Simulation summary

| crystal | space group | system | method | remark | result |
|---|---|---|---|---|---|
| hafnium zirconate | Pc | point defect Ta_Hf, polar orthorhombic phase, Hf and Zr in alternate (001) planes, charge 0, spin 1/2, about C1 symmetry, nucleus: Zr with 7 O at 2.04 to 2.26 Å, 3.92 Å from the atom with the most spin | r2SCAN on HSE06 geometries | - | local spin population from Voronoi analysis 0.012 electrons |
| m-hafnium(IV) oxide | - | point defect Os_Hf, charge 0, spin 1, about C1 symmetry, nucleus: Hf with 7 O at 2.04 to 2.22 Å, 3.17 Å from the atom with the most spin | DFT-HSE06 | - | local spin population from Voronoi analysis 0.002 electrons; integrated s spin density inside the atomic PAW sphere 0.001 electrons |
| zinc-blende SiGe | - | vanadium replacing Si, an ordered alloy, charge -1, spin 1, about Td symmetry, nucleus: Ge with 4 Si at 2.39 to 2.40 Å, 6.06 Å from the atom with the most spin, mean of 12 alike | DFT-HSE06 | - | local spin population from Voronoi analysis -0.005 electrons; integrated s spin density inside the atomic PAW sphere -0.001 electrons; p-orbital spin population in the atom's PAW sphere -0.002 electrons |
| quartz (silicon(IV) oxide) | P3221 | Li_i-C_O associate, charge 0, spin 1/2, about C1 symmetry, nucleus: Si with 3 O at 1.61 to 1.62 Å and 1 C at 1.83 Å, 1.83 Å from the atom with the most spin | DD-PBE0 on HSE06 geometries | - | local spin population from Voronoi analysis 0.014 electrons |
| β-trisilicon tetranitride | - | Ti_Si-Al_Si associate, charge 0, spin 1/2, about C1 symmetry, nucleus: Si with 4 N at 1.72 to 1.77 Å, 1.77 Å from the atom with the most spin, the lower in isotropic coupling's size of 2 such | DD-PBE0 on HSE06 geometries | - | local spin population from Voronoi analysis 0.001 electrons |
| 4H-carborundum | - | Ti_Si-Be_Si associate, 4H polytype, charge 0, spin 1, on the hexagonal site of Si and the quasi-cubic site of Si, about Cs symmetry, nucleus: C with 1 Be at 1.79 Å and 3 Si at 1.87 to 1.88 Å, 3.16 Å from the atom with the most spin | r2SCAN on HSE06 geometries | - | local spin population from Voronoi analysis 0.078 electrons |
| hafnium(IV) silicate | I41/amd | vanadium replacing Hf, charge 0, spin 1/2, about D2d symmetry, nucleus: Si with 4 O at 1.63 Å, 3.55 Å from the atom with the most spin, mean of 4 alike | r2SCAN on HSE06 geometries | - | local spin population from Voronoi analysis 0.001 electrons |
| elemental silicon | - | O_i-Se_Si associate, charge +1, spin 1/2, about Cs symmetry, nucleus: Si with 4 Si at 2.35 to 2.36 Å, 3.7 Å from the atom with the most spin, mean of 2 alike | DFT-HSE06 | probably depends on the cell's size | local spin population from Voronoi analysis 0.014 electrons; integrated s spin density inside the atomic PAW sphere 0.002 electrons; p-orbital spin population in the atom's PAW sphere 0.002 electrons; Nd↑ − Nd↓ in the atom's PAW sphere 0.001 electrons |